Simulation summary

Q: What does r2SCAN give for an O atom (bonded to 1 In, 1 Ga and 2 Zn at 1.89 to 2.08 Å) in non-crystalline InGaZnO$_4$ formed by cooling at 3 kelvin per picosecond (defect-free, melt-quenched sample 5) (remark: such values missed their lab check; a learned potential made the glass)?
A: The ¹⁷O quadrupole coupling constant (C_Q) is 3.49 MHz and the electric-field-gradient (EFG) asymmetry η is 0.42.

Task: estimate the HSE06 on r2SCAN geometries result for an O atom (bonded to 2 Ga and 1 Zn; 3.19 Å from the defect) at interstitial H (charge -1; as a hydroxyl; nearest metals Ga at 2.5 Å, In at 2.7 Å, Ga at 2.8 Å, In at 3.0 Å and Zn at 3.1 Å) in amorphous multicomponent oxide with In, Ga and Zn cations in a mole ratio of 1:1:2 (remark: such values missed their lab check; a learned potential made the glass; the structure isn't a minimum in HSE06; metals trap two of the electrons, and in HSE06 such forms are almost never as stable as charge +1; includes a lasting rearrangement of the glass).
Answer: ¹⁷O quadrupole coupling constant (C_Q) 6.26 MHz